First-principles data

Q: What does r2SCAN give for GdKO$_{16}$Sn$_{12}$Sr$_{2}$ (space group P3) (remark: the magnetic order is undecided)?
A: The largest atomic magnetic moment is 6.87 μ_B, the saturation magnetic polarisation J$_{s}$ is 0.14 T and the E(lowest non-FM order) − E(FM) is 0.0 meV per magnetic atom.

Task: estimate the r2SCAN result for W4CoSi (space group P4/nbm).
Answer: largest atomic magnetic moment 0.53 μ_B, saturation magnetic polarisation J$_{s}$ 0.00 T, absolute value of the spin polarization at E$_{F}$ 0.00 % and E(lowest non-FM order) − E(FM) -4.5 meV per magnetic atom

Q: What does r²SCAN+U give for MnTiO4 (space group P21212)?
A: The largest atomic magnetic moment is 2.59 μ_B, the saturation magnetic polarisation J$_{s}$ is 0.00 T and the E(lowest non-FM order) − E(FM) is -3 meV per magnetic atom.

Q: What does r2SCAN give for AgTiV$_{4}$ (space group P4/nmm)?
A: The largest atomic magnetic moment is 0.83 μ_B, the saturation magnetic polarisation J$_{s}$ is 0.00 T, the absolute value of the spin polarization at E$_{F}$ is 0.00 % and the E(lowest non-FM order) − E(FM) is -13 meV per magnetic atom.